Simulation summary

According to DFT (LDA), Ru5Pt4 [I4/mmm] (+3% uniaxial strain along [110]) has a density of states N(E) averaged over approximately E_F ± 0.2 eV of 0.912 states/eV per atom.
According to DFT (PBEsol), YbPd2Pt [P4/mmm] (-1.6% biaxial strain in the (001) plane) has a density of states N(E) averaged over approximately E_F ± 0.2 eV of 0.964 states/eV per atom, a ⟨v_F⟩ of 3.501 10⁵ m/s, a strain energy per atom of 4.556 meV/atom and a mean in-plane stress σ_∥ (positive = tensile) of -2.937 GPa.
At the vdW-DF-C09 level, alpha-quartz silicon dioxide [P3221, No. 154] (+1.5% shear strain between [0001] and [11-20]) shows a conduction-band effective mass of 1.32 mₑ. As measured, SiO2 (amorphous) has an electron mass of 0.5 m_e (film, tunnelling effective mass, thermally grown thin oxide, Fowler-Nordheim tunnelling).
According to GLLB-SC, tetragonal Cd4BeSe5 [I-4, No. 82] has a reciprocal of the direction-averaged inverse hole effective mass of 0.301 mₑ.
At the MACE-MPA-0 (machine-learned potential) level, rhombohedral ZnAu4Zr2Y [R-3m, No. 166] shows an isotropic shear modulus μ (Hill approximation) of 31.13 GPa, an aggregate Young's modulus Y (VRH) of 80.75 GPa, a C11 of 164.0 GPa, a C12 of 83.77 GPa, a C13 of 35.92 GPa and a C33 of 60.13 GPa.
At the SevenNet-0 (machine-learned potential) level, hexagonal Al6AuCuLa6Si4 [P-62m, No. 189] (+3% biaxial strain in the (0001) plane) shows a strain energy per atom of 7.018 meV/atom and a mean in-plane stress σ_∥ (positive = tensile) of 1.705 GPa.
According to rVV10, cubic CuMg2 [Fm-3m, No. 225] has a calculated band gap E_g of 0.00 eV. As measured, CuMg2 (Fddd) has a band gap of 0 eV (metallic, no gap).
At the DFT (PBEsol) level, trigonal Bi4In2CuAu [P3m1, No. 156] shows a formation enthalpy of 0.04 eV/atom.